Simulation summary

At the r2SCAN+D3(BJ) level, a neutral Zn-on-Mg antisite (site 1 of 2) in MgZnSiO4 (C2/m) (28-atom cell, from the pure elements) shows a formation energy of 3.15 eV.
At the GGA-PBEsol level, a neutral In-on-Te antisite (next to 2 Bi and 4 In) in tetragonal In₃BiTe₄ (I4/mmm) (relative to the pure elements, supercell of 32 atoms) shows a formation energy of 0.54 eV.
According to MACE-MPA-0 (machine-learned potential), a neutral Ru-on-U antisite in trigonal U₃Ru₂NiAl₃ (P31m) (relative to the pure elements, supercell of 27 atoms) has a formation energy of 0.60 eV.
According to PET-MAD-S 1.6 (machine-learned potential), a neutral As-on-Al antisite (site 1 of 3) in orthorhombic Ga₄Al₃P₄As₃ (Imm2) (relative to the pure elements, supercell of 28 atoms) has a formation energy of 2.97 eV.
According to r2SCAN+D3(BJ)-ATM, a neutral C-site vacancy (site 2 of 3) in rhombohedral Ti₄VAl₂C₃ (R3m) (relative to the pure elements, supercell of 40 atoms) has a formation energy of 2.60 eV.
According to PET-OMAD-S (machine-learned potential), neutral interstitial H in tetragonal RhPt₂ (I4/mmm) (27-atom supercell, Pt-rich conditions) has a formation energy of 0.54 eV.
At the SevenNet-l3i5+D3(BJ) (machine-learned potential) level, a neutral S-site vacancy (site 1 of 2) in trigonal ordered CdS₀.₂₅Se₀.₇₅ (P3m1) (relative to the pure elements, supercell of 48 atoms) shows a formation energy of 2.84 eV.
According to MACE-MPA-0+D3(BJ) (machine-learned potential), a neutral Se-site vacancy (site 2 of 2) in hexagonal ZrSe₂ (P6₃/mmc) (36-atom supercell, Se-rich conditions) has a formation energy of 2.48 eV.
At the GGA-PBEsol level, a neutral N interstitial in Ca3IrSn3 (P-1) (28-atom cell, from the pure elements) shows a formation energy of 0.23 eV.
According to GGA-PBEsol, a neutral vanadium-site vacancy in cubic V₄PS₈ (F4̄3m) (relative to the pure elements, supercell of 26 atoms) has a formation energy of 2.95 eV.
According to r2SCAN+D4+SOC, a neutral Cu interstitial in HgZn7S8 (Cm) (32-atom cell, from the pure elements) (remark: doubtful: it includes the strain energy of another functional's geometry) has a formation energy of 2.29 eV.
At the SCAN+rVV10 level, a neutral Se-site vacancy in tetragonal CuHg₂GaSe₄ (I4̄2m) (relative to the pure elements, supercell of 32 atoms) (remark: doubtful: it includes the strain energy of another functional's geometry) shows a formation energy of 2.04 eV.
At the optPBE-vdW level, a neutral native I interstitial in tetragonal Cs₃MnI₅ (I4/mcm) (relative to the pure elements, supercell of 36 atoms) (remark: doubtful: it includes the strain energy of another functional's geometry) shows a formation energy of 0.17 eV.
At the r²SCAN level, a neutral N vacancy in CoCN2 (P63/mmc) (32-atom cell, from the pure elements) shows a formation energy of 0.11 eV.
At the GGA-PBEsol level, a neutral P-on-Li antisite in monoclinic LiCoPO₄ (C2/c) (relative to the pure elements, supercell of 42 atoms) shows a formation energy of 5.95 eV.
At the r²SCAN level, a neutral Al-on-Si antisite in trigonal LaAl₂Si₂ (P3̄m1) (relative to the pure elements, supercell of 45 atoms) shows a formation energy of 0.84 eV.
At the HSE level, a neutral Sr vacancy in Sr2Ag2ZrS5 (C2/m) (30-atom cell, from the pure elements) (remark: doubtful: it includes the strain energy of another functional's geometry) shows a formation energy of 6.53 eV.
According to PBEsol+D3(BJ)-ATM, a neutral S-on-P antisite in UPS (P4/nmm) (24-atom cell, from the pure elements) (remark: doubtful: it includes the strain energy of another functional's geometry) has a formation energy of -0.48 eV.
At the MS0 level, a neutral Ir-site vacancy (next to 2 Ir and 10 Ni) in orthorhombic Ir₃Ni₅ (Cmmm) (32-atom supercell, Ni-rich conditions) (remark: doubtful: it includes the strain energy of another functional's geometry) shows a formation energy of 2.10 eV.
According to GGA-PBEsol, a neutral Si-site vacancy in hexagonal PuSi₂ (P6/mmm) (36-atom supercell, Pu-rich conditions) (remark: not the ground state) has a formation energy of -0.01 eV.
According to TM, a neutral P-site vacancy (next to 2 Al and 2 Ga) in monoclinic GaAl₂P₂As (Cm) (relative to the pure elements, supercell of 36 atoms) (remark: doubtful: it includes the strain energy of another functional's geometry) has a formation energy of 3.84 eV.
According to PET-MAD-S 1.6 (machine-learned potential), a neutral Ga-site vacancy (next to 4 Al and 8 Ga) in tetragonal Ga₆AlSn (P4/mmm) (relative to the pure elements, supercell of 32 atoms) (remark: doubtful: it relaxed to a cell whose proportions differ from the given one's by over 8%) has a formation energy of -0.29 eV.
At the r²SCAN level, a neutral Ta interstitial in Hf2TaMoSi2 (Pmc21) (24-atom cell, from the pure elements) shows a formation energy of 7.07 eV.
According to GGA-PBEsol, a neutral Sn-site vacancy in trigonal LaPtSn (P31m) (relative to the pure elements, supercell of 27 atoms) has a formation energy of 2.25 eV.